Simulation summary

[ωB97X-D3(BJ)] reaction BCl3(g) + SiHCl3(g) → BCl2SiCl3(g) + HCl(g): B–Si internuclear separation for the new bond in the first-listed product = 2.01 angstrom, MBO of the newly formed B–Si bond in product 1 = 0.90, Hirshfeld partial charge on the B atom of the first product = 0.06 e, r(H–Cl) for the bond formed in the second product = 1.28 angstrom, Mayer bond order of the new H-Cl bond in the second product = 0.99
[transition-state theory on ωB97M-V//r2SCAN+rVV10] amorphous Si3N4 with 4.3 NH2 and 4.3 NH per nm², reaction N-H* + Ru(tmm)(CO)3 → N-Ru(CO)3(tmm·H)* (Ru(tmm)(CO)3 = tricarbonyl(trimethylenemethane)ruthenium) at a full inhibitor layer of benzoic acid (bound by PhCOOH + NH2* → C7H5O2* + NH3; 4.3 per nm²), less one molecule per cell,, 1.16 nm² cell, gas at 10 Pa (remark: not checked against measurements; from a constrained structure, not a true saddle; its edge-sharing tetrahedra may be unusually reactive; one patch of a glass that a learned potential made; the slab has a lower form; the true top may be higher; with estimated vibrations): log k (base 10, k in s⁻¹) for the surface reaction from the adsorbed state at 250 °C = -12.5
[B3LYP-D4/C-PCM] the third intermediate in the aqueous cleavage of the Si-N bond of Si(NH2)2F-N(SiH3)2 (a cluster model of silicon nitride) by water, 3 further explicit waters, in pure water, associative path; at this point: adduct: Si-N bond distance (bond to the leaving group) = 1.741 angstrom, new Si–O bond length = 1.635 angstrom, angle between the newly formed bond and the leaving-group bond = 118 °
[DFT (r2SCAN)] amorphous InGaZnO4 (cooled at 270 K/ps), H atom (neighbours Zn at 1.83 Å (which has 5 O), Ga at 2.04 Å (4 O); nearest O at 2.30 and 2.33 Å) with the most spin in its sphere at interstitial H (charge 0; as H on metal; nearest metals Zn at 1.8 Å, Ga at 2.0 Å, Zn at 2.7 Å, In at 3.1 Å and Ga at 3.1 Å) (remark: a learned potential made the glass; the structure isn't a minimum in HSE06; this form is never the stable one in HSE06): ¹H isotropic hyperfine coupling constant = 996 MHz, smallest-magnitude principal value of the ¹H hyperfine tensor = 990 MHz, principal ¹H hyperfine coupling constant of intermediate magnitude = 996 MHz, ¹H HFCC (largest-magnitude principal component) = 1001 MHz
[DFT (r2SCAN)] an interstitial O2 molecule in amorphous In-Ga-Zn oxide (In:Ga:Zn = 1:4:1), at a site beside a void where it rests at charge 0 as a triplet O2 molecule, with O bonded to Zn at 2.37 Å, and O bonded to Zn at 2.50 Å (remark: a learned potential made the glass; not checked against measurements, and a related check on crystals missed; one site in one model): transition level (0/-2) below E_c = 0.42 eV, acceptor level (0/-1) below E_c = 0.71 eV, double acceptor level (-1/-2) below E_c = 0.12 eV
[ωB97M-V//r2SCAN+rVV10] a-SiO2 slab with 4.1 surface OH per nm², WF6 adsorbed, cell footprint 1.45 nm² (remark: not checked against measurements; one patch of a glass that a learned potential made; the slab has a lower form): E_ads of the molecule (negative = bound) = -0.55 eV
[RPBE//r2SCAN+rVV10] H-covered Si(001)-2×1, strained by +3.0% in its plane, reaction H* + H* → H2(g) (recombinative desorption) at the two atoms of one dimer (Si-H and Si-H), 2.51 nm² cell (remark: r2SCAN+rVV10 missed its lab check on barriers): forward reaction barrier, E_a,fwd = 2.52 eV, reverse barrier from the adsorbed products = 0.67 eV
[DD-r2SCAN] wurtzite AlN, interstitial C atom (C_i), spin magnetic moments of 2 and 1 μB in charge states 0 and -1, respectively, metastable in charge state 0 (remark: the spin is unsure; such values missed their lab check): Franck–Condon relaxation energy in charge state 0 after a vertical transition from charge state -1 = 1.12 eV, HR factor, q = 0, starting at the q = -1 geometry = 22, effective phonon energy ħΩ in charge state 0, along the 0/-1 configuration coordinate = 45 meV, Franck–Condon relaxation energy in charge state -1 after a vertical transition from charge state 0 = 1.25 eV, HR factor, q = -1, starting at the q = 0 geometry = 20, effective phonon energy ħΩ in charge state -1, along the 0/-1 configuration coordinate = 59 meV
[PBEsol on r2SCAN geometries] cubic Pt (Fm-3m), Fe on Pt's site at the intrinsic stacking fault on (111) (remark: not checked against measurements): segregation energy at the site closest to the fault plane (negative = bound) = 0.012 eV, E_seg at the most stable site near the fault, negative for binding = -0.026 eV
[HSE06-D3(BJ)//r2SCAN+rVV10] bare CuO(111) surface, reaction Cu* + 2 HCOOH(g) → Cu vacancy holding 2 H + Cu(HCOO)2(g) at a top Cu atom (originally bonded to 3 O), simulation cell with a 1.39 nm² cross-section parallel to the surface (remark: r2SCAN+rVV10 missed its lab check on which materials etch; another spin state is close in energy; r2SCAN+rVV10 distorts this crystal's cell): overall reaction energy, normalized per atom removed = -0.06 eV
[transition-state theory on rev-vdW-DF2//r2SCAN+rVV10] otherwise Cl-saturated Ge(001)(2×1), reaction BH3(g) → BH2* + H* (dissociative adsorption) at the two atoms of one dimer (bare Ge and bare Ge), cell cross-section 2.56 nm² parallel to the surface (remark: r2SCAN+rVV10 missed its lab check on barriers): log₁₀ of the first-order rate constant for reaction from the adsorbed state, in s⁻¹, at 300 °C = 11.8, log₁₀ of the first-order rate constant for reaction from the adsorbed state, in s⁻¹, at 400 °C = 12.0, log₁₀ of the first-order rate constant for reaction from the adsorbed state, in s⁻¹, at 500 °C = 12.2
[optB86b-vdW on r2SCAN geometries] orthorhombic NiSi (Pnma), W diffusing by the vacancy mechanism, Ni sublattice, paired with V_Ni, lattice parameters b < a < c (remark: not checked against measurements; activation energies built on it missed their lab check): energy barrier for migration parallel to [010] = 2.05 eV, upper bound on the migration barrier for three-dimensional diffusion = 2.46 eV, highest saddle-point energy for solute jumps, relative to the most stable solute–vacancy pair = 2.05 eV
[r2SCAN with semicore states] non-crystalline In–Ga–Zn oxide with [In]:[Ga]:[Zn] = 5:1:3, In atom (bonded to 6 O at 2.10 to 2.48 Å), quenched sample no. 4, free of defects (remark: such values missed their lab check, which had only other elements; a learned potential made the glass): C_Q(¹¹⁵In) = 158 MHz
[LAK on r2SCAN geometries] non-crystalline In–Ga–Zn oxide with [In]:[Ga]:[Zn] = 2:1:2, Ga atom (bonded to 4 O; 4.00 Å from the defect) at interstitial H (charge +1; as a hydroxyl; nearest metals Ga at 2.3 Å, Zn at 2.5 Å, In at 2.5 Å, Ga at 2.6 Å and Zn at 2.9 Å) (remark: such values missed their lab check; a learned potential made the glass): ⁷¹Ga QCC (C_Q) = 18.4 MHz
[optB88-vdW//rev-vdW-DF2] reaction Rh(hfac)* + H* → Rh* + Hhfac* on Rh(211), Hhfac: hexafluoroacetylacetone (enol), hfac: hexafluoroacetylacetonate (remark: the same calculation in rev-vdW-DF2 missed its lab check; the saddle is only one stage's, and another may be higher; DFT didn't follow the whole path): reaction barrier referenced to the separately adsorbed reactants = 1.04 eV
[HSE06-D3(BJ)//r2SCAN+rVV10] GaF3 (01-12) facet at its site of sixfold coordination, reaction GaCl2* + F* + SiCl4(g) → GaCl3* + SiFCl3(g) at a top Ga atom (originally bonded to 6 F), simulation cell with a 2.01 nm² cross-section parallel to the surface (remark: not checked against measurements; a state may be metastable): ligand uptake energy (negative = exothermic) = 0.01 eV